Simulation summary

According to DFT (PBE), MgO2Zn [No. 156] has a hole mass (harmonic mean over directions) of 0.896 m_e. At the DFT (r2SCAN) level, N2OSiTi [No. 9] (remark: doubtful) shows a hole mass (harmonic mean over directions) of 2.491 m_e.